Calculated properties

| compound | symmetry | case | method | remark | result |
|---|---|---|---|---|---|
| Al2B2PSb2As | Cm | - | PBEsol | doubtful: it relaxed to a cell whose proportions differ from the given one's by over 8% | volume 19.5 Å3/atom |
| Ti4RuPd | P4/mmm | (101) surface, 11.7 Å film | PBEsol | - | DOS near E_F (about ±0.2 eV) 0.907 states/eV per atom |
| AlNiRu2Ti2 | No. 156 | neutral missing ruthenium atom (v_Ru) (next to 2 Al, 3 Ni, 3 Ru and 6 Ti), 36-atom supercell | HSE03 | - | DOS near E_F (about ±0.4 eV) 0.611 states/eV per atom |
| Br5NiRb2 | No. 107 | (1 0 0) slab, film thickness 11.1 Å | HISS | - | E_vac − E_VBM 7.35 eV |